| Compound | System | Theory | Remark | log10(k/s⁻¹) from the adsorbed state at 250 °C |
|---|---|---|---|---|
| a-SiO$_2$ slab with 4.1 surface OH per nm² | reaction [C4H12NSi]* + Ru(C6H6)(chd) → [C4H12NSi]Ru(C6H6)* + chd (Ru(C6H6)(chd) = (benzene)(1,3-cyclohexadiene)ruthenium) at a full inhibitor layer of bis(dimethylamino)dimethylsilane (bound by SiMe2(NMe2)2 + H* → SiC4H12N* + C2H7N; 2.1 per nm²), less one molecule per cell,, surface cell area 1.45 nm², p = 10 Pa | transition-state theory on rev-vdW-DF2//r2SCAN+rVV10 | not checked against measurements; a spectator ligand has slipped on or left its metal; an unconfirmed saddle; one patch of a glass that a learned potential made; the reference layer relaxed to a lower form; the slab has a lower form; with estimated vibrations | -12.7 |